compound & system & functional & remark & result \\
\hline
alpha-CaF$_{2}$ & W$_{\mathrm{Ca}}$ center & DD-RSH-CAM & - & nearest-neighbour W–F distance, charge state +4 1.87 angstrom; off-center displacement of W (charge state +4) 0.01 angstrom; nearest-neighbour W–F distance, charge state +3 1.96 angstrom; off-center displacement of W (charge state +3) 0.02 angstrom; nearest-neighbour W–F distance, charge state +2 2.07 angstrom; off-center displacement of W (charge state +2) 0.00 angstrom \\
α-AlF$_{3}$ & W$_{\mathrm{i}}$ center & r²SCAN & this charge state isn't settled & nearest-neighbour W–F distance, charge state +5 1.93 angstrom; nearest-neighbour W–F distance, charge state +4 1.98 angstrom; nearest-neighbour W–F distance, charge state +3 2.08 angstrom; nearest-neighbour W–F distance, charge state +2 2.04 angstrom; nearest-neighbour W–F distance, charge state +1 2.12 angstrom; nearest-neighbour W–F distance, charge state 0 2.02 angstrom \\